DFT results

With r²SCAN, we obtain for In3GaN4 in Cm a nearest neighbours (Ga–N) of 1.97 Å and a nearest neighbours (In–N) of 2.11 Å.
With r2SCAN+rVV10, we obtain for trigonal GaSiSe$_{3}$ in P-31m a nearest neighbours (Si–Si) of 2.26 Å, a nearest neighbours (Si–Se) of 2.28 Å and a nearest neighbours (Ga–Se) of 2.64 Å.
With r²SCAN, we obtain for rhombohedral AgCd$_{2}$AtO$_{6}$ in R3 a nearest neighbours (At–O) of 2.06 Å, a nearest neighbours (Cd–O) of 2.22 Å and a nearest neighbours (Ag–O) of 2.28 Å.
With r²SCAN, we obtain for PdSn4 in Ccce a nearest neighbours (Pd–Sn) of 2.80 Å.
With r²SCAN, we obtain for tetragonal ScCrO$_{4}$ in I4$_{1}$/amd a nearest neighbours (Cr–O) of 1.69 Å and a nearest neighbours (Sc–O) of 2.14 Å.
Calculations on monoclinic Zr$_{4}$N$_{5}$ in C2/m with r²SCAN yield a nearest neighbours (Zr–N) of 2.10 Å.
Calculations on tetragonal Sr$_{2}$CoIrSi$_{2}$ in P-4m2 with r2SCAN+rVV10 yield a nearest neighbours (Co–Si) of 2.33 Å, a nearest neighbours (Ir–Si) of 2.33 Å and a nearest neighbours (Sr–Si) of 3.19 Å.
With r²SCAN, we obtain for monoclinic U$_{3}$TaC$_{4}$ in P2/c a nearest neighbours (Ta–C) of 2.26 Å and a nearest neighbours (U–C) of 2.37 Å.
With r²SCAN, we obtain for cubic Dy$_{6}$Mn$_{23}$ in Fm-3m a nearest neighbours (Mn–Mn) of 2.60 Å and a nearest neighbours (Dy–Mn) of 3.11 Å.
With r2SCAN+rVV10, we obtain for tetragonal Ba$_{2}$RuIrGe$_{2}$ in P-4m2 a nearest neighbours (Ir–Ge) of 2.48 Å, a nearest neighbours (Ru–Ge) of 2.48 Å and a nearest neighbours (Ba–Ge) of 3.33 Å.
With r2SCAN+rVV10, we obtain for defect chalcopyrite ZnGa2Te4 in I-4 a nearest neighbours (Ga–Te) of 2.63 Å and a nearest neighbours (Zn–Te) of 2.65 Å.
With r²SCAN, we obtain for chalcopyrite CuGaSe2 in I-42d a nearest neighbours (Cu–Se) of 2.41 Å and a nearest neighbours (Ga–Se) of 2.43 Å.